DFT results

compound, space group, case, theory, remark, result, experiment
KLaSe2, R-3m, -, PBE0@PBE, -, calculated band gap 3.8 eV, -
L10 TiGa, P4/mmm, -, HSE06, -, volume 15 Å³/atom, -
BaSrO4, Cmmm, -0.5% biaxial strain in the (100) plane, LDA, -, lowest optical phonon at the zone centre (negative if imaginary) -128.6 cm⁻¹; mean electronic relative permittivity 3.588; long-wavelength refractive index (mean over directions) 1.894, -
Ba2SrCa, Cmm2, -, r²SCAN+SOC, -, lowest optical phonon at the zone centre (negative if imaginary) 28.00 cm⁻¹, -
Mg₃TiAg₄, P4/mmm, -, HSE06, -, elastic constant C33 94.75 GPa; elastic constant C44 53.45 GPa; Poisson's ratio (Hill average) 0.305; longitudinal speed of sound in a polycrystal 4.346 km/s; transverse speed of sound in a polycrystal 2.300 km/s; elastic Debye temperature 291.7 K, -
CaMg₂NP, P4/mmm, -, PBEsol, -, lowest optical phonon at the zone centre (negative if imaginary) -128.5 cm⁻¹, -
10H-SiC, P3m1, -, DD-r²SCANH, -, calculated band gap 3.3 eV, "SiC (4H, P63mc): band gap 3.23 eV (300 K)"
CaMg3H4As4, P2, -, MACE-MPA-0 (machine-learned potential), -, lowest optical phonon at the zone centre (negative if imaginary) 54.00 cm⁻¹, -
PbHg3S2Te2, Amm2, -, HSE06, -, volume 31 Å³/atom, -
Ba3MgO, Pm-3m, -1% biaxial strain in the (001) plane, PBEsol, without LO-TO splitting, top optical phonon 141 cm-1, -
antiperovskite La₃AlC, -, -, HSE06, -, volume 29 Å³/atom, -
NaAgLiRhH₆, P3m1, -, OFR2, -, energy of formation -0.2 eV/atom, -
zinc-blende SiGe, F-43m, +2.25% uniaxial strain along [110], MS2, -, "energy relative to the unstrained cell 5.333 meV/atom; uniaxial stress, positive in tension 3.419 GPa", -
ZrRhAuZn, I-4m2, -, MACE-MPA-0 (machine-learned potential), -, energy of formation -0.6 eV/atom, -
GaPbIO₆, P312, -, PBEsol, -, bulk modulus 102 GPa, -
WRu₂Zn, Fm-3m, 10 GPa, HSE06, -, density of states within about 0.2 eV of the Fermi level 0.068 states/eV per atom, -